Simulation summary

- monoclinic ZrO2 (P21/c), Mg on Zr's site next to interstitial H, charge 0, spin 1/2, about C1 symmetry, nucleus: H with 1 O at 0.99 Å, 1 Mg at 2.12 Å and 1 Zr at 2.50 Å, part of the defect, 2.94 Å from the atom with the most spin: DD-PBE0 on HSE06 geometries (remark: this charge is never the stable one) A_iso(¹H) -0.56 MHz, ¹H anisotropic hyperfine constant b (A∥ = a + 2b) 2.37 MHz, N↑ − N↓ in the atom's Voronoi cell 0.000 electrons
- dimerized Si(100)-(2×1) with one terminal Si-H bond per dimer atom, etch step Br2(g) → Br (on a further Si) + Br (on a further Si), with the surface's Si-Si parted, and Si-H formed (the first reaction of Br2 near the Si-Si back bond of (*Si)SiBr3; once the site has reacted with 2 HBr), 1.18 nm² cell: transition-state theory on rev-vdW-DF2//r²SCAN+rVV10 (remark: r2SCAN+rVV10 missed its lab check on barriers; another bond may react more easily) log10 of the forward rate per vacant site (s⁻¹) from the gas at a reactant partial pressure of 1 Torr and 25 °C -8.4, log10 of the forward rate per vacant site (s⁻¹) from the gas at a reactant partial pressure of 1 Torr and 250 °C -4.2, log10 of the forward rate per vacant site (s⁻¹) from the gas at a reactant partial pressure of 1 Torr and 600 °C -1.8, log10(k/s⁻¹) for barrier crossing from the adsorbed state at 25 °C -4.4, log10(k/s⁻¹) for barrier crossing from the adsorbed state at 250 °C 2.4, log10(k/s⁻¹) for barrier crossing from the adsorbed state at 600 °C 6.1
- Si2N2O (Cmc21, no. 36), P_Si, net spin 0 μB at charge +1 and 1 μB at charge 0: HISS (remark: one charge is never the lowest (negative U); the carrier changes its orbital on the way; from an extrapolated curve; such barriers missed their lab check, and real ones can be far lower) classical electron trapping barrier from configuration-coordinate potential energy curves, defect charge +1 before capture 0.17 eV, Marcus electron-capture barrier, q = +1 0.18 eV, activation barrier for capture of a hole at charge 0, Marcus model 1.00 eV
- reaction Si2Cl6* → 2 SiCl3* on Si-terminated C54-TiSi2(111) precovered with 3.3 (Cp) per nm², 1.82 nm² cell: RPBE//rev-vdW-DF2 (remark: only an estimate, as no saddle converged; the reactant is unbound in this method, so this means little) energy barrier for the surface reaction from the adsorbed initial state 2.47 eV
- amorphous indium gallium zinc oxide with an atomic ratio of In:Ga:Zn = 1:4:1, O atom (bonded to 1 In and 2 Ga; 3.18 Å from the defect) at an O vacancy (charge 0; the missing O was bonded to 2 Ga and 1 Zn; nearest metals Zn at 1.3 Å, Ga at 1.5 Å, Ga at 2.9 Å, Ga at 3.2 Å and Ga at 3.3 Å): HSE06 on r²SCAN geometries (remark: such values missed their lab check; a learned potential made the glass) ¹⁷O C_Q 5.15 MHz
- NiSi2 (Fm-3m), Fe on Ni's site, rich limits set by the pure elements or spontaneous vacancies, ignoring other compounds: r2SCAN (remark: not checked against measurements) Fe impurity formation energy in the Ni-rich limit, referenced to bulk Fe -1.16 eV, Fe impurity formation energy in the Si-rich limit, referenced to bulk Fe -1.50 eV
- interstitial O near the interface of SiO2 on 4H-SiC(1-100), 0.0 Å into the 4H-SiC from interface 2, bonded to 2 Si at charge +1, bonded to 2 Si at charge -2: HSE06 (remark: one site in one model; one charge is only metastable; its rebonding leaves an atom further out short of a bond; the defect moves or rebonds away from this site; its depth differs with its charge; this method missed its lab check; includes rebonding) vertical -1-to-0 level measured from the valence band maximum of 4H-SiC 0.93 eV, lattice relaxation energy following the vertical -1 → 0 transition 2.60 eV, total mass-weighted displacement, 0/-1 5.2 amu^½ Å
- zincblende SiC, (V_C–B_Si) defect complex, 3C polytype, charge +1, C3v symmetry, local vibrational mode: the only one, mostly of atoms other than the defect's B, 2-fold degenerate, in a phonon gap: r2SCAN (remark: its lab check passed, but had no case like this) harmonic vibrational frequency shift on substituting ¹⁰B for the defect's ¹¹B 1.5 cm-1
- reaction Mo(CH2CHCH2)Cp(CO)2* + O* → Mo(CH2CHCH2)(CO)2* + cyclo[CH(O)CHCHCHCH]* on Mo(321) precovered with 10.8 O per nm², 1.67 nm² cell: harmonic transition-state theory on optB88-vdW//rev-vdW-DF2 (remark: the same calculation in rev-vdW-DF2 missed its lab check on clean surfaces' barriers; an adsorbed state may be short-lived; it may split as it lands; the barrier may be far too high, as the path may not begin at the reactant's lowest pose; only an estimate, as no saddle converged; may be too fast, as any rise to the separated fragments isn't counted) log10 of the forward rate constant in site⁻¹ s⁻¹ at 200 °C and unit coverages -22.8, log10 of the forward rate constant in site⁻¹ s⁻¹ at 300 °C and unit coverages -17.0, log10 of the forward rate constant in site⁻¹ s⁻¹ at 400 °C and unit coverages -12.9
- single gas-phase pair of neutral Re and Tl atoms, lowest electronic state found, head-on collision, by centre-of-mass energy: scalar-relativistic MP2 (remark: not checked against measurements) distance of closest approach r_0 at E = 300 eV 1.033 Å
- ordered Hf0.5Zr0.5O2 (Pc, no. 7), (V_O–La_Zr) defect complex, on the O site with 1 Hf + 2 Zr neighbours at a mean 2.11 Å, net spin 0 μB at charge -1 and 1 μB at charge -2: r2SCAN (remark: one charge is never the lowest (negative U); from an extrapolated curve; such barriers missed their lab check, and real ones can be far lower) classical electron trapping barrier from configuration-coordinate potential energy curves, defect charge -1 before capture 0.14 eV, Marcus electron-capture barrier, q = -1 0.15 eV
- amorphous In-Zn oxide (In:Zn = 1:2), O atom (neighbours Zn at 1.91 Å (which has 4 O), Zn at 2.00 Å (5 O), In at 2.11 Å (6 O), Zn at 2.40 Å (5 O)), defect-free, quenched sample 3: r²SCAN ΔSCF (remark: not checked against measurements; a learned potential made the glass) XPS chemical shift ΔE_b of the O 1s level relative to its mean in the defect-free film -0.84 eV
- conversion of surface-bound N2H4 to surface-bound NH2NH and one H adatom on Ru(10-15) with acac preadsorbed at an areal density of 1.8 nm⁻², 1.69 nm² cell, acac: acetylacetonate: harmonic transition-state theory on optB88-vdW//rev-vdW-DF2 (remark: the same calculation in rev-vdW-DF2 missed its lab check on clean surfaces' barriers; any barrier to entering the layer is left out) log10 of the reactive sticking probability at 300 °C, assuming no blocking by the layer 0.0
- the reaction SiHF2* → SiHF* + F* on Si-terminated Mo5Si3(110): rev-vdW-DF2 (remark: this method missed its lab check) energy barrier for the surface reaction from the adsorbed initial state 1.09 eV
- bare W(110) surface, Ni atom (in C3NiO3; bonded to 3 C, and to 3 W of the surface) of the adsorbed product of the step Ni(CO)4 → Ni(CO)3* + CO*, coverage 0.88 per nm²: RPBE ΔSCF on r²SCAN+rVV10 geometries (remark: not checked against measurements; the product may have lower forms; less sure for a transition metal in a compound) Ni 2p3/2 BE shift from Ni with 4 bonded C neighbors in Ni(CO)4 vapor (WF of the adsorbate-free surface added) -3.48 eV
- substrate-free cubic CeO2 film (Fm-3m fluorite phase, (100) orientation, 4 cation layers), bare: r²SCAN+rVV10 (remark: not checked against measurements) cation layer 1–2 spacing (surface layer = 1, avg. of both sides) 2.752 Å, cation layer 2–3 spacing (surface layer = 1, avg. of both sides) 2.735 Å
- near-interfacial V_N in an amorphous Al2O3/Si3N4 bilayer, both layers amorphous, 1.2 Å into the amorphous Si3N4 from interface 2, at a site bonded to 3 Si: HISS (remark: one site in one model; shallow levels aren't counted; the defect moves or rebonds away from this site) lowest-formation-energy charge state with the Fermi level at the valence band edge of amorphous Si3N4 1 e, equilibrium charge state at E_F = E_C in a-Si3N4 -1 e
- ferroelectric orthorhombic HfO2, (Zr_Hf–Zr_Hf) defect complex, charge -1, spin 1/2, about C1 symmetry, nucleus: Zr with 7 O at 2.08 to 2.27 Å, part of the defect and with the most spin: DD-PBE0 on HSE06 geometries (remark: not checked against measurements; the electron may be partly the host's own) ⁹¹Zr nuclear quadrupole coupling constant (NQCC) 26.6 MHz
- alpha-Al2O3 (R-3c), La on Al's site next to Y on Al's site, in its lowest form at each charge: HSE06 (remark: the supercell may bias an open shell's anisotropy; not checked against measurements) rate of change of the formation energy with equibiaxial tensile strain in (001), charge +2, Fermi level at the top of the valence band -819 meV/%, dE_f/dε for uniaxial stress ∥ [100] (ε > 0 in tension, q = +2, E_F = E_VBM, min. over orientations) -319 meV/%, max. dE_f/dε over orientations (uniaxial stress ∥ [100], tensile ε > 0, q = +2, E_F = E_VBM) -239 meV/%
- indium gallium oxide (amorphous, 2 In per 1 Ga), In atom (with a share of the trapped electrons; neighbours O at 2.12, 2.19, 2.26, 2.45 and 2.65 Å; nearest metal Ga at 2.79 Å; 1.64 Å from the defect) at an O vacancy (charge 0; the missing O was bonded to 2 In and 1 Ga; nearest metals In at 1.6 Å, Ga at 1.7 Å, In at 2.6 Å, In at 3.3 Å and In at 3.6 Å): r²SCAN ΔSCF (remark: not checked against measurements; a learned potential made the glass) XPS chemical shift ΔE_b of the In 3d level relative to its mean in the defect-free film -0.03 eV
- zinc adatom on iridium (111): transition-state theory on RPBE with r²SCAN+rVV10's prefactor (remark: the same calculation in r2SCAN+rVV10 missed its lab check on barriers; only a scale, as the barrier is under 3 kT) hopping rate per path in the easiest direction at 250 °C 2.2e+11 s⁻¹, hopping rate per path in the easiest direction at 400 °C 3.6e+11 s⁻¹
- bare diamond(100), with symmetric dimers (2×1), C atom (in C5H7O2; bonded to H and 2 C, and to C of the surface) of reacted acetylacetone (enol) (split into C5H7O2 (on C) and H (on C)), coverage 0.99 per nm²: r²SCAN on r²SCAN+rVV10 geometries (remark: other products may be lower) ground-state Bader charge of C -0.03 e, Bader charge on core-ionised C, counting the hole's positive charge -1.01 e, increase in the adsorbate's Bader electron population with the core hole (an overestimate of the charge transfer) 0.73
- aqueous [Bi(NH2OH)2(H2O)6]³⁺, distorted dodecahedral, singlet, ligand bound by 2 O on N, protonated at amine N ×2; ligand, in any protonation state: hydroxylamine: ωB97M-V/SMD//B3LYP-D4 with no outer waters HOMO energy -10.692 eV, LUMO level (possibly a diffuse orbital) 0.342 eV, continuum solvation energy -1705.9 kJ mol⁻¹, electric dipole moment μ (centre-of-mass origin) 6.35 D
- Al(CH3CH(CH2)CH3)2(Cp)* → Al(CH3CH(CH2)CH3)(Cp)* + CH3CH(CH2)CH3* on the Al/Co-terminated CoAl(110) surface: harmonic transition-state theory on r²SCAN+rVV10//rev-vdW-DF2 (remark: the same calculation in rev-vdW-DF2 missed its lab check on barriers; an adsorbate's ring lies on the surface, and has nearly left its metal; the slab's lower magnetic state isn't used) log10(k_f/s⁻¹) at 200 °C 8.4, log10(k_f/s⁻¹) at 300 °C 9.2, log10(k_f/s⁻¹) at 400 °C 9.7
- subsurface interstitial F under the Si-terminated hexagonal MoSi2(10-11) surface, the most weakly bound atom of an adsorbed layer of 9.8 F atoms/nm² (7 per cell), with the others left on the surface, most stable site up to 2.15 Å deep: RPBE on rescaled rev-vdW-DF2 geometries (remark: the same calculation in rev-vdW-DF2 missed its lab check on pure metals; a whole plane shifted sideways, so it may depend on the slab's size; reference state: metastable, as a structure with a displaced host atom lies lower) E − E(F on surface) 4.03 eV
- a-InGaZnO4 at a low density of 5.24 g/cm³, mean spectrum of 8 random O atoms, defect-free, quenched sample 6, 1 eV broadening, energy scale calibrated to ZnO's measured peak: r²SCAN with half a core hole (remark: not checked against measurements; a learned potential made the glass) σ_abs at the only O K-edge peak 1.18 Mb
- hexagonal La2O3 (P-3m1), Al on La's site next to Zr on La's site, charge 0, spin 1/2, about Cs symmetry, nucleus: La with 7 O at 2.39 to 2.74 Å, 3.54 Å from the atom with the most spin, mean of 2 alike: r²SCAN on HSE06 geometries (remark: hardly checked against measurements for such a metal; this charge is never the stable one; the isotropic part lacks core polarization) isotropic hyperfine constant a_iso of ¹³⁹La -1.12 MHz, lanthanum-139 axial hyperfine parameter b (with A∥ = a + 2b) 4.05 MHz
- amorphous In-Zn oxide (In:Zn = 2:1), Zn atom (bonded to 4 O; to 5 O without the defect; 1.85 Å from the defect) at an O vacancy (charge +2; the missing O was bonded to 1 In and 3 Zn; nearest metals Zn at 1.8 Å, Zn at 2.0 Å, In at 2.7 Å, Zn at 2.7 Å and In at 3.3 Å): r2SCAN (remark: such values missed their lab check; a learned potential made the glass) ⁶⁷Zn NMR quadrupolar coupling parameter C_Q 16.8 MHz, quadrupolar asymmetry parameter η_Q 0.60
- the aqueous half-reaction [TeOF4(OH)]⁻ + 2 H⁺ + 2 e⁻ ⇌ [TeF4(OH)]⁻ + H2O: LC-ωPBE-D3(BJ)/SMD//B3LYP-D4 with no outer waters (remark: the same calculation in ωB97M-V/SMD missed its lab check; the method's mean absolute error on like measurements is 0.44 V) standard electrode potential relative to the standard hydrogen electrode (SHE) 1.24 V
- zinc-blende AlP (F-43m), Pd on Al's site: HSE06 zero-phonon line for electron capture in charge state 0 1.21 eV, relaxation energy E_rel (electron capture, initial charge 0) 0.19 eV, mean energy of the phonons coupled to electron capture by a center of charge 0 44 meV, S (Huang–Rhys, lower bound) for e⁻ capture at q = 0 4.4, classical ΔE_b for nonradiative electron capture at charge 0 1.33 eV, peak emission energy E_em for electron capture at charge 0 (if radiative) 1.01 eV
- ZnTe (F-43m) with N on 1.56% of the Te sites (2.8×10²⁰ cm⁻³), periodic array of neutral dopants, at the undoped r2SCAN+rVV10 lattice, no spin-orbit coupling: TASK on r²SCAN geometries (remark: not checked against measurements) VBM shift upon doping, with host-core alignment -0.005 eV, retained spectral weight at the valence band maximum (VBM) 97 %, proportion of the VBM wavefunction residing on N 0.8 %
- wurtzite AlN alloyed with Ca and Ti at 8.33% and 8.33% of the cation sites, respectively, (0001) film at 0% biaxial strain, one quasi-random Al40Ca4Ti4N48 cell, uniform polarization reversal through the layered hexagonal structure: r²SCAN+rVV10 average anion displacement during polarization switching, measured against the cations 1.154 Å, effective charge of an anion over its travel -3.01 e